First-principles data

DFT (PBEsol) gives Al₇P₄Sb₃ [R3] a K0 of 70 GPa.